{"formula": "orthorhombic antipolar ZrO2 (space group No. 61, Pbca) containing silicon on 6.25% of its cation sites", "case": "εxx = εyy = +3% referred to the polar phase's (111) plane, this phase's own lowest-energy orientation, one SQS realization, Zr30Si2O64", "xc": "DFT-r2SCAN", "remark": "not checked against measurements", "E − E(monoclinic film) [meV per formula unit]": 89.8}
{"formula": "orthorhombic antipolar Hf0.5Zr0.5O2 (space group No. 61, Pbca) containing silicon on 6.25% of its cation sites", "case": "εxx = εyy = +1% referred to the polar phase's (111) plane, this phase's own lowest-energy orientation, one SQS realization, Hf15Zr15Si2O64", "xc": "HSE06 on r2SCAN+rVV10 geometries", "remark": "not checked against measurements; the monoclinic phase is strongly distorted", "E − E(monoclinic film) [meV per formula unit]": 30.4}
{"formula": "orthorhombic antipolar ZrO2 (space group No. 61, Pbca) containing germanium on 6.25% of its cation sites", "case": "εxx = εyy = +3% referred to the polar phase's (111) plane, this phase's own lowest-energy orientation, one SQS realization, Zr30Ge2O64", "xc": "DFT-PBEsol", "remark": "not checked against measurements", "E − E(monoclinic film) [meV per formula unit]": 88.8}
{"formula": "tetragonal (P42/nmc) HfO2 with Si on 6.25% of the cation sites", "case": "clamped to the polar phase's (111) plane at -3% biaxial strain, in its own lowest orientation, one quasi-random Hf30Si2O64 cell", "xc": "DFT-PBEsol", "remark": "the same calculation in r2SCAN+rVV10 missed its lab check; the monoclinic phase is strongly distorted; the tetragonal cell is distorted, and is tetragonal only on average", "E − E(monoclinic film) [meV per formula unit]": -31.7}
{"formula": "antipolar Pbca-ZrO2 with 6.25% of the host cations replaced by gadolinium and 1.56% of the oxygen sites left vacant to compensate", "case": "εxx = εyy = +3% referred to the polar phase's (111) plane, this phase's own lowest-energy orientation, one SQS realization, Zr30Gd2O63", "xc": "DFT-r2SCAN", "remark": "not checked against measurements", "E − E(monoclinic film) [meV per formula unit]": 33.1}